- (101) surface of α-cristobalite SiO₂ with 4.9 Q³ silanols/nm², band of the rock of CH3 bonded to O (6 modes per cell) at the reacting site after the step O-H* + Si(nPr)(OMe)3 → O-Si(OMe)3* + C3H8, cell area 1.6 nm²: r2SCAN+rVV10 (remark: such values missed their lab check in r2SCAN+rVV10; the product may have lower forms) lowest harmonic normal-mode frequency within the band 1173 cm⁻¹, upper end of the band's harmonic frequency range 1214 cm⁻¹, harmonic vibrational wavenumber for light polarised along the surface normal 1192 cm⁻¹, harmonic wavenumber for an electric field parallel to the surface 1205 cm⁻¹